Computed values

Calculations on Ga3BN3As (P3m1) with MACE-MPA-0 (machine-learned potential) (remark: without LO-TO splitting) yield a top zone-centre optical mode of 762 cm^-1.